- amorphous indium gallium zinc oxide with an atomic ratio of In:Ga:Zn = 1:3:6, O atom (bonded to 2 Ga and 1 Zn; 3.27 Å from the defect) at an O vacancy (charge +2; the missing O was bonded to 1 Ga and 3 Zn; nearest metals Zn at 2.2 Å, Ga at 2.3 Å, Zn at 2.5 Å, Zn at 2.6 Å and Ga at 3.1 Å): DFT-r2SCAN (remark: such values missed their lab check; a learned potential made the glass; includes a lasting rearrangement of the glass) ¹⁷O quadrupole coupling C_Q (eQV_zz/h) 4.49 MHz, quadrupolar asymmetry parameter ηQ 0.69
- amorphous GaZnO_x (Ga/Zn = 1/1), O atom (of a hydroxyl; neighbours Ga at 1.88 Å (which has 4 O), Zn at 1.99 Å (4 O); H at 0.985 Å; 0.99 Å from the defect) at interstitial H (charge -1; as a hydroxyl; nearest metals Zn at 2.4 Å, Ga at 2.5 Å, Ga at 2.6 Å, Zn at 2.6 Å and Ga at 2.9 Å): HSE06 on r2SCAN geometries (remark: such values missed their lab check; a learned potential made the glass; metals trap two of the electrons) ¹⁷O quadrupole coupling C_Q (eQV_zz/h) 6.75 MHz, quadrupolar asymmetry parameter ηQ 0.75
- amorphous InGaO_x (In/Ga = 2/1), O atom (bonded to 2 In and 2 Ga; 3.82 Å from the defect) at interstitial H (charge +1; as a hydroxyl; nearest metals In at 2.5 Å, In at 2.7 Å, Ga at 2.7 Å, In at 2.7 Å and In at 2.9 Å): HSE06 on r2SCAN geometries (remark: such values missed their lab check; a learned potential made the glass) ¹⁷O quadrupole coupling C_Q (eQV_zz/h) -2.07 MHz
- amorphous indium gallium zinc oxide with an atomic ratio of In:Ga:Zn = 4:1:1, O atom (bonded to 3 In and 1 Zn; 2.67 Å from the defect) at interstitial H (charge +1; as a hydroxyl; nearest metals Zn at 2.4 Å, Ga at 2.5 Å, In at 2.6 Å, In at 2.8 Å and In at 2.9 Å): HSE06 on r2SCAN geometries (remark: such values missed their lab check; a learned potential made the glass) ¹⁷O quadrupole coupling C_Q (eQV_zz/h) -1.75 MHz
- amorphous indium gallium zinc oxide with an atomic ratio of In:Ga:Zn = 3:1:1, O atom (bonded to 3 In; 2.74 Å from the defect) at an O vacancy holding one H (charge -1; as H on metal; the missing O was bonded to 2 In and 2 Zn; nearest metals Zn at 1.7 Å, In at 1.9 Å, Zn at 2.2 Å, In at 2.4 Å and Zn at 3.3 Å): LAK on r2SCAN geometries (remark: such values missed their lab check; a learned potential made the glass; it may ionize in a larger cell; metals trap two of the electrons, and in HSE06 such forms are almost never as stable as charge +1) ¹⁷O quadrupole coupling C_Q (eQV_zz/h) 4.54 MHz
- amorphous In2O3, O atom (bonded to 3 In; 3.62 Å from the defect) at interstitial H (charge -1; as H on metal; nearest metals In at 1.9 Å, In at 2.0 Å, In at 2.9 Å, In at 3.3 Å and In at 3.4 Å): DFT-r2SCAN (remark: such values missed their lab check; a learned potential made the glass; the structure isn't a minimum in HSE06; usually not the lowest form at this charge) ¹⁷O quadrupole coupling C_Q (eQV_zz/h) 5.32 MHz, quadrupolar asymmetry parameter ηQ 0.60
- amorphous In-Zn oxide (In:Zn = 2:1), O atom (bonded to 3 In; 2.87 Å from the defect) at an O vacancy (charge +2; the missing O was bonded to 4 In; nearest metals In at 2.4 Å, In at 2.5 Å, In at 2.5 Å, In at 2.7 Å and Zn at 3.5 Å): HSE06 on r2SCAN geometries (remark: such values missed their lab check; a learned potential made the glass) ¹⁷O quadrupole coupling C_Q (eQV_zz/h) 5.91 MHz
- amorphous InGaO_x (In/Ga = 1/1), O atom (bonded to 3 Ga; 2.47 Å from the defect) at an O vacancy with one H 2.1 Å away (charge -1; as H on metal; the missing O was bonded to 3 Ga; the metals nearest to the vacant site are Ga at 1.7 Å, In at 1.7 Å, Ga at 2.7 Å, Ga at 3.3 Å and Ga at 3.4 Å): LAK on r2SCAN geometries (remark: such values missed their lab check; a learned potential made the glass; metals trap two of the electrons, and in HSE06 such forms are almost never as stable as charge +1; includes a lasting rearrangement of the glass) ¹⁷O quadrupole coupling C_Q (eQV_zz/h) 6.02 MHz
- amorphous InZnO_x (In/Zn = 5/1), O atom (bonded to 3 In at 2.13 to 2.15 Å), defect-free, melt-quenched sample 7: LAK on r2SCAN geometries (remark: such values missed their lab check; a learned potential made the glass; the sign means little, as η is near 1) ¹⁷O quadrupole coupling C_Q (eQV_zz/h) 2.52 MHz
- amorphous In-Ga-Zn oxide (In:Ga:Zn = 2:3:1), O atom (bonded to 1 In and 1 Ga; 3.86 Å from the defect) at interstitial H (charge +1; as a hydroxyl; nearest metals Ga at 2.6 Å, In at 2.7 Å, In at 2.7 Å, Zn at 3.2 Å and Ga at 3.2 Å): HSE06 on r2SCAN geometries (remark: such values missed their lab check; a learned potential made the glass; includes a lasting rearrangement of the glass) ¹⁷O quadrupole coupling C_Q (eQV_zz/h) -6.49 MHz
- amorphous indium gallium zinc oxide with an atomic ratio of In:Ga:Zn = 2:1:1, O atom (bonded to 2 In, 1 Ga and 1 Zn; 3.45 Å from the defect) at an O vacancy with one H 2.6 Å away (charge -1; as H on metal; the missing O was bonded to 2 In and 2 Zn; the metals nearest to the vacant site are Zn at 1.6 Å, In at 1.9 Å, In at 2.1 Å, Zn at 2.5 Å and Zn at 3.5 Å): LAK on r2SCAN geometries (remark: such values missed their lab check; a learned potential made the glass; metals trap two of the electrons, and in HSE06 such forms are almost never as stable as charge +1) ¹⁷O quadrupole coupling C_Q (eQV_zz/h) 1.38 MHz
- amorphous indium gallium zinc oxide with an atomic ratio of In:Ga:Zn = 3:2:1, O atom (bonded to 2 Ga and 1 Zn; 3.57 Å from the defect) at an O vacancy (charge 0; the missing O was bonded to 1 In, 2 Ga and 1 Zn; nearest metals Ga at 1.8 Å, In at 1.8 Å, Zn at 2.5 Å, Ga at 2.5 Å and Ga at 3.5 Å): LAK on r2SCAN geometries (remark: such values missed their lab check; a learned potential made the glass) ¹⁷O quadrupole coupling C_Q (eQV_zz/h) 3.44 MHz
- amorphous InGaO_x (In/Ga = 1/2), O atom (bonded to 2 In and 2 Ga; 3.81 Å from the defect) at an O vacancy with two H 3.5 and 4.1 Å away (charge 0; as two H on metals; the missing O was bonded to 1 In and 2 Ga; the metals nearest to the vacant site are Ga at 2.0 Å, In at 2.0 Å, Ga at 2.3 Å, In at 3.0 Å and In at 3.5 Å): DFT-r2SCAN (remark: such values missed their lab check; a learned potential made the glass) ¹⁷O quadrupole coupling C_Q (eQV_zz/h) 0.98 MHz, quadrupolar asymmetry parameter ηQ 0.67
- amorphous Ga2O3, O atom (bonded to 3 Ga; 3.31 Å from the defect) at interstitial H (charge -1; as a hydroxyl; nearest metals Ga at 2.3 Å, Ga at 2.3 Å, Ga at 2.4 Å, Ga at 2.5 Å and Ga at 2.9 Å): DFT-r2SCAN (remark: such values missed their lab check; a learned potential made the glass; metals trap two of the electrons; includes a lasting rearrangement of the glass) ¹⁷O quadrupole coupling C_Q (eQV_zz/h) 4.40 MHz, quadrupolar asymmetry parameter ηQ 0.55
- amorphous indium gallium zinc oxide with an atomic ratio of In:Ga:Zn = 1:3:2, O atom (bonded to 1 In, 1 Ga and 2 Zn; 3.86 Å from the defect) at interstitial H (charge +1; as a hydroxyl; nearest metals Ga at 2.3 Å, Zn at 2.4 Å, Zn at 2.5 Å, Zn at 2.7 Å and Ga at 2.9 Å): HSE06 on r2SCAN geometries (remark: such values missed their lab check; a learned potential made the glass; includes a lasting rearrangement of the glass; the sign means little, as η is near 1) ¹⁷O quadrupole coupling C_Q (eQV_zz/h) -2.61 MHz
- amorphous In-Ga-Zn oxide (In:Ga:Zn = 1:4:1), O atom (neighbours Ga at 1.80 Å (which has 4 O), Ga at 1.83 Å (5 O); 2.92 Å from the defect) at an O vacancy holding one H (charge -1; as H on metal; the missing O was bonded to 3 Ga; nearest metals Ga at 1.7 Å, Ga at 1.7 Å, Ga at 1.7 Å, Ga at 3.5 Å and Ga at 3.7 Å): HSE06 on r2SCAN geometries (remark: such values missed their lab check; a learned potential made the glass; metals trap two of the electrons, and in HSE06 such forms are almost never as stable as charge +1) ¹⁷O quadrupole coupling C_Q (eQV_zz/h) -7.76 MHz, quadrupolar asymmetry parameter ηQ 0.18
- amorphous InZnO_x (In/Zn = 1/1), O atom (bonded to 3 In and 1 Zn; 2.61 Å from the defect) at an O vacancy (charge +2; the missing O was bonded to 4 In; nearest metals In at 2.6 Å, In at 2.7 Å, In at 2.7 Å, In at 2.8 Å and Zn at 3.4 Å): HSE06 on r2SCAN geometries (remark: such values missed their lab check; a learned potential made the glass; includes a lasting rearrangement of the glass) ¹⁷O quadrupole coupling C_Q (eQV_zz/h) -3.11 MHz
- amorphous GaZnO_x (Ga/Zn = 2/1), O atom (bonded to 3 Ga; 2.93 Å from the defect) at an O vacancy (charge +2; the missing O was bonded to 3 Ga; nearest metals Ga at 1.9 Å, Ga at 1.9 Å, Ga at 2.1 Å, Ga at 3.2 Å and Zn at 3.5 Å): HSE06 on r2SCAN geometries (remark: such values missed their lab check; a learned potential made the glass; includes a lasting rearrangement of the glass) ¹⁷O quadrupole coupling C_Q (eQV_zz/h) 6.18 MHz
- amorphous InGaO_x (In/Ga = 1/5), O atom (neighbours Ga at 1.83 Å (which has 4 O), Ga at 1.92 Å (5 O), In at 2.14 Å (5 O); 2.6 Å from the defect) at an O vacancy holding one H (charge +1; as H on metal; the missing O was bonded to 1 In and 2 Ga; nearest metals Ga at 2.0 Å, In at 2.1 Å, Ga at 3.0 Å, Ga at 3.1 Å and Ga at 3.6 Å): HSE06 on r2SCAN geometries (remark: such values missed their lab check; a learned potential made the glass) ¹⁷O quadrupole coupling C_Q (eQV_zz/h) 6.76 MHz, quadrupolar asymmetry parameter ηQ 0.41
- amorphous GaZnO_x (Ga/Zn = 1/2), O atom (bonded to 1 Ga and 3 Zn; 2.69 Å from the defect) at interstitial H (charge -1; as H on metal; nearest metals Zn at 1.6 Å, Zn at 2.0 Å, Zn at 2.4 Å, Ga at 2.5 Å and Ga at 2.9 Å): HSE06 on r2SCAN geometries (remark: such values missed their lab check; a learned potential made the glass; usually not the lowest form at this charge; includes a lasting rearrangement of the glass) ¹⁷O quadrupole coupling C_Q (eQV_zz/h) -2.52 MHz
- amorphous GaZnO_x (Ga/Zn = 5/1), O atom (neighbours Ga at 1.94 Å (which has 4 O), Ga at 1.97 Å (5 O), Ga at 2.07 Å (5 O); 2.23 Å from the defect) at an O vacancy holding one H (charge +1; as H on metal; the missing O was bonded to 3 Ga; nearest metals Ga at 1.8 Å, Ga at 1.8 Å, Ga at 2.0 Å, Zn at 2.9 Å and Ga at 3.0 Å): DFT-r2SCAN (remark: such values missed their lab check; a learned potential made the glass) ¹⁷O quadrupole coupling C_Q (eQV_zz/h) 6.79 MHz, quadrupolar asymmetry parameter ηQ 0.21
- amorphous InZnO_x (In/Zn = 1/5), O atom (bonded to 1 In and 2 Zn at 1.93 to 1.98 Å), defect-free, melt-quenched sample 5: r2SCAN with semicore states (remark: such values missed their lab check; a learned potential made the glass) ¹⁷O quadrupole coupling C_Q (eQV_zz/h) -3.81 MHz
- amorphous indium gallium zinc oxide with an atomic ratio of In:Ga:Zn = 1:2:1, O atom (bonded to 2 In, 1 Ga and 1 Zn; 2.89 Å from the defect) at an O vacancy (charge +2; the missing O was bonded to 1 In, 2 Ga and 1 Zn; nearest metals In at 2.2 Å, Ga at 2.3 Å, Ga at 2.3 Å, Zn at 2.4 Å and Ga at 3.2 Å): LAK on r2SCAN geometries (remark: such values missed their lab check; a learned potential made the glass; includes a lasting rearrangement of the glass) ¹⁷O quadrupole coupling C_Q (eQV_zz/h) 3.16 MHz
- amorphous indium gallium zinc oxide with an atomic ratio of In:Ga:Zn = 2:1:3, O atom (bonded to 2 In, 1 Ga and 1 Zn; 3.40 Å from the defect) at an O vacancy (charge 0; the missing O was bonded to 3 In and 1 Zn; nearest metals In at 1.7 Å, Zn at 1.9 Å, In at 2.5 Å, In at 2.6 Å and In at 3.2 Å): LAK on r2SCAN geometries (remark: such values missed their lab check; a learned potential made the glass; includes a lasting rearrangement of the glass) ¹⁷O quadrupole coupling C_Q (eQV_zz/h) -2.40 MHz